First-principles data

With PET-OMat-S+D3(BJ) (machine-learned potential), we obtain for the (010) surface of RhAsS in Pca21 (11.5 Å film) an E_surf of 1.78 J m-2.
Calculations on a lead atom occupying a tin lattice site (Pb_{Sn}) in Ir1 Nb6 Sn1 in No. 200 (substitution level 1/4) with PET-OMat-S (machine-learned potential) yield a substitution energy E_sub of 1.29 eV.
With HSE06, we obtain for a neutral scandium antisite on the antimony site (Sc_{Sb}) in O4 Sb1 Sc1 in No. 109 (periodic cell with 24 atoms) a calculated max. energy gap near EF of 2.184 eV, a calculated E_gap (HOMO-LUMO) of 1.262 eV, a net spin magnetization integrated over the cell of 2 Bohr magnetons and a largest atomic spin magnetic moment of 0.675 Bohr magnetons.
With r2SCAN+rVV10, we obtain for the (10-11) surface of Ti4Ir2Co in R-3m (10.9 Å film) (remark: doubtful: the run may have ended in a false, metastable or unconverged electronic or spin state) an E_surf of 2.60 J m-2.
With PBEsol, we obtain for the (100) surface of CsGdTe4 in P4/nbm (10.2 Å film) an ionization potential of 4.44 eV.
With HISS, we obtain for the (10-11) surface of TiIr3 in P63/mmc (9.6 Å film) (remark: doubtful: it includes the strain energy of another functional's geometry) an E_surf of 3.33 J m-2.
Calculations on Ba2Ca2SbBiS in I4mm with r²SCAN yield a volume per atom of 36.0 Å³ per atom.
Calculations on a sheet of Ca1 Cl2 O4 in No. 68 (thickness 1 layer) with rMS-RPBEl yield a calculated smallest valence-to-conduction band gap at the same k-point of 3.726 eV.
Calculations on ordered InP0.5As0.5(100) surface in No. 29 (10.9 Å thin film) with GAM yield an electron affinity (EA) of 4.27 eV.
With WC, we obtain for a neutral cesium antisite on the thallium site (Cs_{Tl}) in Br2 Cs1 Tl1 in No. 166 (28-atom host supercell, chemical potentials taken from the elemental phases) (remark: doubtful: it includes the strain energy of another functional's geometry) a ΔEf of -2.37 eV.
With HISS, we obtain for the (010) surface of AgSnInSe3 in Cmcm (13.4 Å film) a calculated smallest valence-to-conduction band gap at the same k-point of 1.925 eV.
Calculations on a neutral platinum monovacancy (V_{Pt}) (site 2 of 2) in Pt1 Rh2 Y1 in No. 12 (36-atom host supercell, chemical potentials taken from the elemental phases) with r²SCAN yield a ΔEf of 1.93 eV.